Calculated properties

We ran r2SCAN+rVV10 on the V(110)–Ca-terminated orthorhombic perovskite-type CaZrO3(010) interface (remark: this method failed a lab check: a work of adhesion's change between two substrates) and found that its interfacial work of separation is 1.64 J/m², its work of adhesion (limited to the metal's work of cohesion) is 1.64 J/m² and its angle of contact is 116 °.
We ran r2SCAN+rVV10 on Fm-3m Au(100) on I-4 ZnGa2S4(100), fit 2 (remark: this method failed a lab check: work of separation) and found that its interfacial work of separation is 0.911 J/m².
We ran r2SCAN+rVV10 on Rh(001) on Ca-ended CaSnO3(010) (orthorhombic perovskite structure) (remark: this method failed a lab check: a work of adhesion's change between two substrates) and found that its interfacial work of separation is 1.29 J/m², its work of adhesion (limited to the metal's work of cohesion) is 1.29 J/m² and its angle of contact is 126 °.
We ran r2SCAN+rVV10 on a KF(100)/SeO2(100) junction and found that its interfacial work of separation is 0.133 J/m², its shortest interatomic distance across the interface is 2.81 Å and its interface dipole Δ is -0.0349 eV.
We ran r2SCAN+rVV10 on an YSi(001)/NaCl(100) junction, coincidence cell 2 (remark: this method failed a lab check: work of separation) and found that its interfacial work of separation is 0.567 J/m².
When a NaBr(100)/Y3Al5O12(100) junction, coincidence cell 2 is calculated with r2SCAN+rVV10, the interfacial work of separation is 0.614 J/m², the shortest interatomic distance across the interface is 2.15 Å and the interface dipole Δ is -0.184 eV.
We ran r2SCAN+rVV10 on a CuBr(110)/BeTe(110) junction and found that its interfacial work of separation is 0.791 J/m², its shortest interatomic distance across the interface is 2.31 Å and its interface dipole Δ is -0.172 eV.
When the Mo(110)–wurtzite-type ZnO(11−20) interface is calculated with r2SCAN+rVV10 (remark: this method failed a lab check: a work of adhesion's change between two substrates), the interfacial work of separation is 2.41 J/m², the work of adhesion (limited to the metal's work of cohesion) is 2.41 J/m² and the angle of contact is 107 °.
We ran r2SCAN+rVV10 on F-43m ZnTe(110) on P-3m1 BaMg2Sb2(0001) and found that its interfacial work of separation is 0.485 J/m², its shortest interatomic distance across the interface is 2.70 Å and its interface dipole Δ is 0.874 eV.
We ran r2SCAN+rVV10 on a ZnTe(100)/cubic CuI(100) junction, coincidence cell 2 and found that its interfacial work of separation is 1.20 J/m², its shortest interatomic distance across the interface is 2.51 Å and its interface dipole Δ is -0.253 eV.
We ran r2SCAN+rVV10 on a WN(0001)/YScO3(110) junction (remark: this method failed a lab check: work of separation) and found that its interfacial work of separation is 2.57 J/m².
We ran r2SCAN+rVV10 on a NaCl(100)/FeP2(101) junction and found that its interfacial work of separation is 0.336 J/m², its shortest interatomic distance across the interface is 3.08 Å and its interface dipole Δ is -0.684 eV.